compound  space group  case  method  result
Sc5Pd2As  No. 69  neutral arsenic vacancy, 32-site supercell  GGA-PBEsol  DOS within ~0.4 eV of E_F 1.039 states/eV per atom
Nb2Mn2Ni2AlGa  P-4m2  -  r²SCAN  DOS within ~0.4 eV of E_F 0.743 states/eV per atom; mixing enthalpy with respect to F-43m NbMnNiAl and F-43m NbMnNiGa -0.262 meV atom⁻¹
Zr3TiNb2Sb2  No. 107  -  GGA-PBEsol  DOS within ~0.4 eV of E_F 0.711 states/eV per atom; Hill-averaged shear modulus G_H 63.23 GPa; VRH-averaged elastic modulus E 163.5 GPa; max. Γ phonon freq. (computed cell) 232.0 cm-1; mixing enthalpy with respect to P4/mmm Ti2NbSb and P4/mmm Zr2NbSb 22.27 meV atom⁻¹; polycrystalline Poisson's ratio ν (Hill average) 0.293
HfPdNiAl  No. 187  neutral antisite nickel on the palladium sublattice, 32-site supercell  r²SCAN  DOS within ~0.4 eV of E_F 0.513 states/eV per atom
CrB-type MnB  -  lutetium substituting for manganese, doped with 8.33% lutetium  r²SCAN+rVV10  DOS within ~0.4 eV of E_F 0.380 states/eV per atom; spin polarization near the Fermi level 2.86 %; net spin magnetisation per cell 22.92 μ_B; maximum atom-resolved spin moment 2.315 μ_B
HfZr3SeTe7  No. 6  -  optB88-vdW  DOS within ~0.4 eV of E_F 0.262 states/eV per atom
Mg4Rh7As6  No. 229  zinc substituting for magnesium, substituted fraction x = 1/8  optB88-vdW  DOS within ~0.4 eV of E_F 0.367 states/eV per atom
RhAl4Ge  No. 141  -  GGA-PBEsol  DOS within ~0.4 eV of E_F 0.269 states/eV per atom
Ni2ZnAl2  No. 127  lithium substituting for zinc, doped with 12.5% lithium  GGA-PBEsol  DOS within ~0.4 eV of E_F 0.281 states/eV per atom
TaNb7P8  No. 35  -  WC  DOS within ~0.4 eV of E_F 0.256 states/eV per atom
LaRh2P2  P4/nmm  neutral La vacancy, 40-atom cell  r²SCAN  DOS within ~0.4 eV of E_F 0.545 states/eV per atom
Mg2MnAu9  P4/mmm  neutral Au vacancy (site 2 of 4), 24-atom cell  HSE  DOS within ~0.4 eV of E_F 0.242 states/eV per atom; spin polarization near the Fermi level -5.98 %; net spin magnetisation per cell 9.674 μ_B; maximum atom-resolved spin moment 4.644 μ_B
Ta4NbV3C8  No. 25  neutral carbon vacancy (site 3 of 6), 32-site supercell  HSE  DOS within ~0.4 eV of E_F 0.314 states/eV per atom
six-layer hexagonal BaRuO3  -  -  r²SCAN+rVV10  DOS within ~0.4 eV of E_F 0.632 states/eV per atom
NbW3Se8  No. 25  chlorine substituting for selenium (site 2 of 4), substituted fraction x = 1/16  rev-vdW-DF2  DOS within ~0.4 eV of E_F 0.323 states/eV per atom
TaNbW2C3  R3m  neutral Ta vacancy, 28-atom cell  r²SCAN+SOC  DOS within ~0.4 eV of E_F 0.362 states/eV per atom
NbV2Ga2  No. 12  -  r²SCAN+D3(BJ)  DOS within ~0.4 eV of E_F 0.590 states/eV per atom
SrAu10Zn2  No. 2  neutral interstitial zinc, 26-site supercell  DFT-LDA  DOS within ~0.4 eV of E_F 0.283 states/eV per atom
BaMnGa2Ge  No. 10  arsenic substituting for germanium, substituted fraction x = 1/6  r²SCAN+rVV10  DOS within ~0.4 eV of E_F 0.404 states/eV per atom
Au4Zn3In  No. 51  lead substituting for indium, substituted fraction x = 1/4  GGA-PBEsol  DOS within ~0.4 eV of E_F 0.266 states/eV per atom
TiZnIn2  No. 123  -  HSE12s  DOS within ~0.4 eV of E_F 0.288 states/eV per atom; Hill-averaged shear modulus G_H 52.18 GPa; VRH-averaged elastic modulus E 131.8 GPa; stiffness matrix element C11 167.3 GPa; stiffness matrix element C12 53.63 GPa; stiffness matrix element C13 56.21 GPa
Ca2Rh3Zn  R-3m  -  r²SCAN+D3(BJ)-ATM  DOS within ~0.4 eV of E_F 0.787 states/eV per atom
NiAu4Cu3  No. 47  neutral copper vacancy (next to 8 Au, 2 Cu and 2 Ni), 32-site supercell  HSE  DOS within ~0.4 eV of E_F 0.283 states/eV per atom
TaB  Cmcm  V substituting for Ta, 1 in 14  GGA-PBEsol  DOS within ~0.4 eV of E_F 0.224 states/eV per atom
Sr3FeCu2O9  No. 147  -  r²SCAN+rVV10  DOS within ~0.4 eV of E_F 0.446 states/eV per atom; spin polarization near the Fermi level -35.65 %; maximum atom-resolved spin moment 2.543 μ_B
Sr2Ag3InGa4  No. 115  neutral interstitial indium, 30-site supercell  HSE  DOS within ~0.4 eV of E_F 0.335 states/eV per atom
TaPd9Sb2  No. 123  neutral antisite tantalum on the palladium sublattice (site 4 of 4), 24-site supercell  GGA-PBEsol  DOS within ~0.4 eV of E_F 0.540 states/eV per atom
Y2Zn3  No. 63  -  r²SCAN  DOS within ~0.4 eV of E_F 0.815 states/eV per atom
Ca8As5Se  I-4  -  DFT-LDA  DOS within ~0.4 eV of E_F 0.498 states/eV per atom
Ta3Nb2CN4  P3m1  neutral C vacancy, 40-atom cell  r²SCAN  DOS within ~0.4 eV of E_F 0.236 states/eV per atom
HfMn4P2  No. 136  -  HSEsol  DOS within ~0.4 eV of E_F 0.436 states/eV per atom
InGa2BAs4  No. 160  mercury substituting for indium, substituted fraction x = 1/4  HSE12s  DOS within ~0.4 eV of E_F 0.077 states/eV per atom